First-principles data

KThPt4 intermetallic (P6/mmm, #191); DFT-r2SCAN; bulk modulus: 69 GPa
Pt2CuB (Immm), (110) surface; DFT-r2SCAN; work function: 4.8 eV
Al5BeZnAg5Te12 (C2, #5); HSEsol; calculated band gap: 2.0 eV
Ga2Te3 (gallium telluride) (P61, #169); r2SCAN+rVV10; formation energy: -0.4 eV per atom [lab value: Ga2Te3 (α, F-43m): formation enthalpy = -239 kJ/mol]
YHg2 intermetallic (P6/mmm, #191); DFT-r2SCAN; shear modulus: 34 GPa; Young's modulus: 89 GPa
Na2LaNdTe4 (Cm); DFT-r2SCAN; formation energy: -1.6 eV per atom
Sr3CuZn2Si3 (strontium copper zinc silicide) (Cmcm, #63); DFT (LDA); volume: 22 Å³ per atom
ScNiB3 (scandium nickel boride) (Cmcm, #63), (010) surface; RPBE; adsorption energy of H by RPBE: -0.63 eV; adsorption energy of OH by RPBE: -0.43 eV; adsorption energy of H less that of OH by RPBE: -0.20 eV
RhPtSb2 (P-6m2), (10-10) surface; PET-MAD, on structures that it relaxed and DFT didn't (remark: on the second side of (10−10), next to Rh); barrier to splitting gaseous H2 by a learned potential, which relaxed the structures: 0.11 eV; transition-state energy for splitting H2 by a learned potential, which relaxed the structures: 0.11 eV; energy of H2's fragments side by side by a learned potential, which relaxed the structures: 0.06 eV
Sr5Te2S3 (P-3m1, #164), neutral sulfur monovacancy; r2SCAN+rVV10; change of the net moment by a vacancy: 0.00 μB
AlCoBe3LaO7 (P31c, #159), neutral oxygen monovacancy; r2SCAN+U; change of the net moment by a vacancy: 0.00 μB
Sb2SiO5 (Cmc21, #36), tin substitutional on antimony; derived from HSE06, and from the study of a defect (r2SCAN, against HSE06's band edges); distance of the dopant's acceptor level from the nearer band edge: 1.76 eV